compound & space group & system & method & result & experimental value \\
\hline
CsHg(NO3)Cl2 & P63/mmc & - & r2SCAN+rVV10 & calculated density 4.68 g cm⁻³; energy relative to the most stable decomposition products -5 meV per atom; cohesion energy 3.22 eV/atom & - \\
GaFe4V3 & R-3m & - & DFT (r2SCAN) & calculated density 7.37 g cm⁻³; energy relative to the most stable decomposition products 69 meV per atom; cohesion energy 4.54 eV/atom; total density of states (TDOS) at EF 0.85 per eV per atom & - \\
Sn2Cu9Y & P4/mbm & - & DFT (r2SCAN) & calculated density 8.59 g cm⁻³; energy relative to the most stable decomposition products 19 meV per atom; cohesion energy 3.96 eV/atom; total density of states (TDOS) at EF 0.21 per eV per atom & - \\
Zr26AuP27 & Fm-3m & - & DFT (r2SCAN) & calculated density 5.64 g cm⁻³; energy relative to the most stable decomposition products 69 meV per atom; cohesion energy 5.93 eV/atom; total density of states (TDOS) at EF 0.43 per eV per atom & - \\
In6CoY2 & Cmmm & - & DFT (r2SCAN) & calculated density 6.98 g cm⁻³; energy relative to the most stable decomposition products 215 meV per atom; cohesion energy 3.29 eV/atom; total density of states (TDOS) at EF 0.53 per eV per atom & - \\
Al3ZnHf2 & R-3m & - & DFT (r2SCAN) & calculated density 8.33 g cm⁻³; energy relative to the most stable decomposition products -27 meV per atom; cohesion energy 4.69 eV/atom; total density of states (TDOS) at EF 0.33 per eV per atom & - \\
L12 Rh3Zr & - & non-spin-polarized & DFT (r2SCAN) & calculated density 10.95 g cm⁻³; cohesion energy 6.24 eV/atom; total density of states (TDOS) at EF 0.811 per eV per atom & - \\
WB4 & P63/mmc & - & DFT (r2SCAN) & calculated density 9.13 g cm⁻³; energy relative to the most stable decomposition products 9 meV per atom; cohesion energy 6.77 eV/atom; total density of states (TDOS) at EF 0.09 per eV per atom & - \\
Sn16Ca7BaO40 & Cm & non-spin-polarized & hybrid DFT (HSE06) & calculated density 5.39 g cm⁻³ & - \\
Pd2Si & Fm-3m & - & DFT (r2SCAN) & calculated density 8.71 g cm⁻³; energy relative to the most stable decomposition products 64 meV per atom; cohesion energy 4.91 eV/atom; total density of states (TDOS) at EF 0.61 per eV per atom & Pd2Si (P-62m): density 9.59 g/cm³ \\
Zn3MnHf4 & P4/mmm & - & DFT (r2SCAN) & calculated density 11.70 g cm⁻³; energy relative to the most stable decomposition products 16 meV per atom; cohesion energy 4.38 eV/atom; total density of states (TDOS) at EF 0.36 per eV per atom & - \\
Tb3NS3 & Pnma & - & r2SCAN+rVV10 & calculated density 6.65 g cm⁻³; energy relative to the most stable decomposition products -1 meV per atom & - \\
MgZn4O5 & Cmc21 & - & DFT (r2SCAN) & calculated density 5.13 g cm⁻³; energy relative to the most stable decomposition products 20 meV per atom; cohesion energy 4.04 eV/atom & - \\
Zn8Ga15ZrO32 & R-3m & - & r2SCANh & calculated density 6.14 g cm⁻³; energy relative to the most stable decomposition products 50 meV per atom & - \\
Cd2CsCl5 & Cmcm & - & r2SCAN+rVV10 & calculated density 4.03 g cm⁻³; energy relative to the most stable decomposition products 44 meV per atom; cohesion energy 2.91 eV/atom & - \\
ZnAu3Sr4 & Pmm2 & - & DFT (r2SCAN) & calculated density 7.00 g cm⁻³; energy relative to the most stable decomposition products 4 meV per atom; cohesion energy 3.03 eV/atom; total density of states (TDOS) at EF 0.55 per eV per atom & - \\
Bi2CaO4 & C2/m & - & r2SCAN+rVV10 & calculated density 7.39 g cm⁻³; energy relative to the most stable decomposition products 28 meV per atom; cohesion energy 4.54 eV/atom & - \\
Ba4Hf3TiO12 & Im-3m & - & r2SCAN+rVV10 & calculated density 7.86 g cm⁻³; energy relative to the most stable decomposition products 9 meV per atom; cohesion energy 7.06 eV/atom & - \\
MgCs4F6 & R-3c & - & r2SCAN+rVV10 & calculated density 4.71 g cm⁻³; energy relative to the most stable decomposition products 19 meV per atom; cohesion energy 4.14 eV/atom & - \\
ReIr6Sc17O36 & P1 & - & DFT (r2SCAN) & calculated density 6.34 g cm⁻³; energy relative to the most stable decomposition products 140 meV per atom; cohesion energy 6.57 eV/atom & - \\
Ge7CF32 & I-43m & - & optB86b-vdW & calculated density 2.95 g cm⁻³; energy relative to the most stable decomposition products 5 meV per atom & - \\
ReZr4Ca7O16 & P1 & - & DFT (r2SCAN) & calculated density 4.86 g cm⁻³; energy relative to the most stable decomposition products 150 meV per atom; cohesion energy 6.42 eV/atom & - \\
YPtAs & P63/mmc & - & DFT (r2SCAN) & calculated density 9.84 g cm⁻³; energy relative to the most stable decomposition products -31 meV per atom; cohesion energy 5.60 eV/atom; total density of states (TDOS) at EF 0.23 per eV per atom & - \\
Ba5Sb2O2 & P4/mmm & - & DFT (r2SCAN) & calculated density 5.27 g cm⁻³; energy relative to the most stable decomposition products 38 meV per atom; cohesion energy 4.30 eV/atom & - \\